First-principles data

Within r2SCAN+rVV10, a free-standing (101) film of 8 cation layers cut from polar orthorhombic (Pca21) ZrO2 (polar axis c, with 1 × (O replaced by N on the positive face and O replaced by F on the negative face) per 37 Å² cell) (remark: not checked against measurements; the k-mesh can miss a band edge) is found to have an electron affinity (from the bulk band edge, polarization's positive face) of 2.11 eV and an electron affinity (from the bulk band edge, polarization's negative face) of 3.03 eV. Within one-shot HSE06 on r2SCAN+rVV10 orbitals and geometries, a freestanding (111)-oriented HfO2 thin film 5 cation layers thick, cut from the ferroelectric orthorhombic Pca2_1 phase (polarization along c, HCl adsorbed on both sides, 1 per side per 45 Å² surface cell) (remark: not checked against measurements; sensitive to the arrangement of H; the k-mesh can miss a band edge) is found to have an electron affinity (from the bulk band edge, polarization's positive face) of 1.39 eV and an electron affinity (from the bulk band edge, polarization's negative face) of 3.75 eV. Within HSE06 on r2SCAN+rVV10 geometries, a free-standing (010) film of 5 cation layers cut from polar orthorhombic (Pca21) Hf0.5Zr0.5O2 (polar axis c, Hf and Zr in alternate planes, bare) (remark: not checked against measurements; the k-mesh can miss a band edge) is found to have an electron affinity (from the bulk band edge, face with the higher vacuum level) of 3.10 eV and an electron affinity (from the bulk band edge, face with the lower vacuum level) of 2.79 eV.